Computed values

r²SCAN predicts that EuLiF3 (Pm-3m, #221) has a largest atomic moment of 6.86 μB, a magnetisation of 1.46 T and a lead of parallel spins over the best other order of 4 meV per magnetic atom.

rev-vdW-DF2 gives B2SeS (P3m1, #156) an energy of formation of -0.28 eV/atom.

r²SCAN predicts that InIrLaGe2 (P4/nmm, #129) has a volume of 21.5 Å³/atom.

r²SCAN gives Al3ScO6 (R3, #146) a volume of 9.2 Å³/atom.

r²SCAN gives Chevrel-phase Mo6AgS8 a density of 5.69 g/cm³, an energy above competing phases of 31 meV/atom, a cohesive energy of 4.77 eV/atom and a states at Fermi level of 0.53 per eV per atom.

PBEsol gives Si: silicon with 3 B added and 2 Si removed, in charge state −1, structure 6e489c an energy from the start of -0.02 eV.

r²SCAN predicts that SnCuAc (P6_3/mmc, #194) has a density of 8.27 g/cm³, an energy above competing phases of -40 meV/atom, a cohesive energy of 4.19 eV/atom and a states at Fermi level of 0.18 per eV per atom.

r²SCAN gives SiO2: α-quartz with 1 F and 2 H added, in charge state −1, structure c30a23 an energy from the start of -1.65 eV.